Within r²SCAN, tetragonal Pd2PtTi [#123] is found to have an interband ε_2 averaged over 800–2500 nm of 29.

Within r²SCAN, tetragonal GeSb2Zr5 [#140] is found to have a mean Bader atomic volume of zirconium of 17.5 Å3, a mean Bader atomic volume of germanium of 22.2 Å3 and a mean Bader atomic volume of antimony of 30.2 Å3.

Within r²SCAN+rVV10, orthorhombic rhodium(VI) fluoride is found to have an average Rh Bader charge of 2.48 e and an average F Bader charge of -0.41 e.

Within r²SCAN+U, monoclinic CuLa2O6Pt [#11] is found to have an E_f of -2.3 eV atom⁻¹.

Co3Ga2Ge2 [Immm] was studied in r²SCAN, where its E_f equals -0.1 eV atom⁻¹.

monoclinic Ag6GaSr2Zn [#12] was studied in r²SCAN, where its ρ × λ (worst axis) equals 25.7 ×10⁻¹⁶ Ω m².

Sr2Au2SbP [P-6m2] was studied in r²SCAN+rVV10, where its N(E_F) equals 0.066 per eV per atom.

monoclinic Cl6MnTc [#5] was studied in r²SCAN+U+rVV10, where its in-plane electron effective mass equals 2.4 m0, its electron DOS mass m_de equals 8.2 m0, its effective density of states at the conduction band edge at room temperature equals 5.9e+20 cm^-3, its spacing of the two lowest conduction bands in the spin channel of the CBM equals 0.13 eV, its hole mass equals 16 m0 and its effective hole mass in the layer plane equals 12 m0.